DFT results

one Re adatom on unsupported graphene with a four-atom hole (a C and its three first neighbours) whose 6 dangling bonds are each passivated by one H | rev-vdW-DF2 on r2SCAN+rVV10 geometries (remark: the same calculation in r2SCAN+rVV10 missed its lab check) | energy relative to an adatom on the pristine sheet at the transition state for passing through -1.71 eV
one Re atom on free-standing monolayer h-BN with a single B vacancy whose 3 rim atoms are replaced by O | HSE06+rVV10 on r2SCAN+rVV10 geometries (remark: the same calculation in r2SCAN+rVV10 missed its lab check) | most favorable site energy, adatom on the perfect sheet as reference 0.10 eV
one Re atom on a free-standing trigonal-prismatic (1H) MoS2 monolayer lacking one S atom in the upper face and the S atom directly beneath it | HSE06+rVV10 on r2SCAN+rVV10 geometries (remark: the same calculation in r2SCAN+rVV10 missed its lab check) | most favorable site energy, adatom on the perfect sheet as reference -3.11 eV | energy relative to an adatom on the pristine sheet at the transition state for passing through -0.90 eV